Calculated properties

transition-state theory on HSE06-D3(BJ)//r²SCAN+rVV10 gives the reaction O-SiHCl2* + NH3 → O-SiCl2(NH2)* + H2 (co-reactant's ligand exchange; following O-H* + SiHCl3 → O-SiHCl2* + HCl; the grafted Si is bonded to one O of the surface) on hydroxylated α-cristobalite SiO2(101) (single silanols, 4.9 OH/nm²) (slab area 1.63 nm² per cell) (remark: r2SCAN+rVV10 missed its lab check on barriers) a log10(kf/s⁻¹) at 300 °C starting from the adsorbed pre-reaction complex of 0.3 and a log10(kf/s⁻¹) at 400 °C starting from the adsorbed pre-reaction complex of 2.1.